Relaxed structures from a DFT study of the reaction MoF6* → MoF5* + F* on Si-terminated tetragonal MoSi2(112) precovered with 6.5 Cl per nm²

They can include metastable forms and reference structures, such as a clean host or a free molecule. Learned potentials proposed many of the starting structures, and made any amorphous part.

A slab (Cl8Mo24Si60), relaxed in rev-vdW-DF2 with the first 48 atoms held:
92
Lattice="12.8556 0 0 -3.222 9.6417 0 0 0 27.5" pbc="T T F"
Si 3.178 3.18 6
Si 9.606 3.18 6
Si -0.039 6.394 6
Si 6.389 6.394 6
Si 3.172 9.608 6
Si 9.6 9.608 6
Si 5.609 2.397 6.673
Si 12.036 2.397 6.673
Si 2.392 5.611 6.673
Si 8.82 5.611 6.673
Si -0.825 8.825 6.673
Si 5.603 8.825 6.673
Mo 1.581 1.583 7.321
Mo 8.009 1.583 7.321
Mo 4.793 4.797 7.321
Mo 11.22 4.797 7.321
Mo 1.576 8.011 7.321
Mo 8.004 8.011 7.321
Si 3.982 0.769 7.968
Si 10.41 0.769 7.968
Si 0.765 3.983 7.968
Si 7.193 3.983 7.968
Si 3.977 7.197 7.968
Si 10.404 7.197 7.968
Si 3.196 3.199 8.641
Si 9.624 3.199 8.641
Si -0.02 6.413 8.641
Si 6.407 6.413 8.641
Si 3.191 9.627 8.641
Si 9.619 9.627 8.641
Mo 5.597 2.385 9.289
Mo 12.024 2.385 9.289
Mo 2.38 5.599 9.289
Mo 8.808 5.599 9.289
Mo -0.836 8.813 9.289
Mo 5.591 8.813 9.289
Si 1.57 1.571 9.937
Si 7.997 1.571 9.937
Si 4.781 4.785 9.937
Si 11.209 4.785 9.937
Si 1.564 7.999 9.937
Si 7.992 7.999 9.937
Si 4 0.787 10.609
Si 10.428 0.787 10.609
Si 0.784 4.001 10.609
Si 7.212 4.001 10.609
Si 3.995 7.215 10.609
Si 10.423 7.215 10.609
Mo 9.6 3.193 11.235
Mo 3.197 3.188 11.254
Mo -0.027 6.4 11.262
Mo 6.407 6.393 11.282
Mo 3.18 9.629 11.26
Mo 9.611 9.61 11.279
Si 5.613 2.403 11.852
Si 2.408 5.603 11.858
Si 8.756 5.66 11.883
Si -0.839 8.833 11.852
Si 5.626 8.818 11.874
Si 12.005 2.368 12.038
Si -1.473 4.726 12.544
Si 8.023 1.612 12.581
Si 1.605 1.621 12.667
Si 4.803 4.781 12.71
Si 1.606 7.997 12.698
Si 8.037 8.012 12.808
Mo 3.983 7.221 13.102
Mo 4.019 0.799 13.15
Mo 10.375 0.798 13.204
Mo 7.224 3.94 13.232
Mo 0.878 4.038 13.18
Mo -2.373 7.232 13.189
Si 3.252 3.157 13.816
Si 0.063 6.339 13.828
Si 6.286 6.652 13.846
Si -3.066 9.56 13.802
Si 3.193 9.575 13.826
Si 9.573 4.878 13.984
Si -0.431 8.64 14.303
Si 5.704 2.266 14.467
Si 9.21 2.638 14.506
Si 2.66 5.551 14.467
Si 5.531 8.95 14.545
Si 11.762 1.347 15.149
Cl 6.722 5.247 15.441
Cl -0.005 3.217 15.463
Cl 9.89 6.361 15.619
Cl 5.465 2.259 16.545
Cl 8.937 2.634 16.592
Cl 2.617 5.521 16.56
Cl 5.406 8.677 16.617
Cl 11.81 0.637 17.084
